Computed values

bismuthinite (Bi₂S₃) was studied in a photodiode's simulation (drift-diffusion, with HSE06's gap and carriers and r2SCAN+rVV10's spectrum), where its product of 3 dB bandwidth and QE equals 0.00 GHz and its quantum efficiency at a wavelength of 850 nm equals 0.00 %.